We ran DFT (r2SCAN) on K₃In₂RhO₆ (C2/m) and found that its effective hole mass parallel to b is 5.0 m0, its effective hole mass along a direction tilted 6° from the normal to the b–c plane is 6.0 m0 and its effective mass of holes at 6° to the c-axis is 13 m0.

When TlTeS₃ (C2/m) is calculated with r²SCAN+rVV10, the V/N is 25.6 Å³/atom.

When RbTeS₃ (P1̄) is calculated with r²SCAN+rVV10, the bulk modulus B_0 is 14 GPa.

When KSn₂P₂ (R3̄m) is calculated with r²SCAN+rVV10, the interband ε_2 at 3 eV is 7.8 and the interband ε_2 at 5 eV is 12.

When YZrGa6 (P4/mmm) is calculated with DFT (r2SCAN), the orbital-resolved DOS at E_F for Y 4d (eV⁻¹ per Y atom) is 0.27, the orbital-resolved DOS at E_F for Zr 4d (eV⁻¹ per Zr atom) is 0.42, the orbital-resolved DOS at E_F for Ga 4s (eV⁻¹ per Ga atom) is 0.072 and the orbital-resolved DOS at E_F for Ga 4p (eV⁻¹ per Ga atom) is 0.16.

We ran DFT (r2SCAN) on CsMgVO₄ (P2₁/m) and found that its density of states effective mass for electrons is 5.3 m0, its N_C (300 K) is 3e+20 per cm³, its CB1–CB2 separation is 0.17 eV, its hole effective mass is 3.5 m0, its m_h* (DOS) is 8.4 m0 and its 300 K effective density of valence-band states N_V is 6.1e+20 per cm³.

When Hf₆FeRh₅ (Cmmm) is calculated with DFT (r2SCAN), the average Bader volume per Hf atom is 13.5 Å³, the average Bader volume per Fe atom is 16.9 Å³ and the average Bader volume per Rh atom is 21.3 Å³.

When Mo₅SiP₂ (Immm) is calculated with DFT (r2SCAN), the mean imaginary dielectric constant ε₂ due to interband transitions at wavelengths of 800 to 2500 nm is 45.